Tl₃MnFeTe₄ in P1, No. 1 by r2SCAN meta-GGA → net magnetic moment 0.0 μB per atom
KMgFeH₇ in R3, No. 146 by DFT (PBE) → net magnetic moment 0.0 μB per atom
LaMg2Ag in F-43m by r2SCAN meta-GGA → net magnetic moment 0.0 μB per atom
Sr₂(OH)₃F in P2₁, No. 4 by r2SCAN+rVV10 → net magnetic moment 0.0 μB per atom